Simulation summary

When PtAu2Zn4 (space group Cmmm) is calculated with r2SCAN, the free-carrier plasma frequency is 6.52 eV, the RMS Fermi velocity is 9.52 ×10⁵ m/s, the product of electrical resistivity ρ and carrier mean free path λ is 11.6 ×10⁻¹⁶ Ω m², the ωp,min is 6.32 eV, the max. plasma freq. is 6.83 eV and the ρλ along the most favorable axis is 10.9 ×10⁻¹⁶ Ω m².
We ran r2SCAN on Al₅Co₄Ta (space group P4/mmm) and found that its free-carrier plasma frequency is 3.34 eV, its RMS Fermi velocity is 4.16 ×10⁵ m/s, its product of electrical resistivity ρ and carrier mean free path λ is 20.0 ×10⁻¹⁶ Ω m², its ωp,min is 3.20 eV, its max. plasma freq. is 3.41 eV and its ρλ along the most favorable axis is 19.3 ×10⁻¹⁶ Ω m².
We ran r2SCAN on Al₅Co₆Fe (space group Cmmm) and found that its free-carrier plasma frequency is 3.52 eV, its RMS Fermi velocity is 4.21 ×10⁵ m/s, its product of electrical resistivity ρ and carrier mean free path λ is 17.5 ×10⁻¹⁶ Ω m², its ωp,min is 1.57 eV, its max. plasma freq. is 4.31 eV and its ρλ along the most favorable axis is 11.9 ×10⁻¹⁶ Ω m².
We ran r2SCAN on In₃CuLa₆ (space group Pnnm) and found that its free-carrier plasma frequency is 1.46 eV, its RMS Fermi velocity is 2.06 ×10⁵ m/s, its product of electrical resistivity ρ and carrier mean free path λ is 52.1 ×10⁻¹⁶ Ω m², its ωp,min is 1.36 eV, its max. plasma freq. is 1.57 eV and its ρλ along the most favorable axis is 44.1 ×10⁻¹⁶ Ω m².